Calculated properties

Q: What does hybrid DFT (HSE06) give for LiNbO3-type zinc metastannate ((11-20) biaxial strain, ε = +1.5%)?
A: The V/N is 11 Å³ per atom.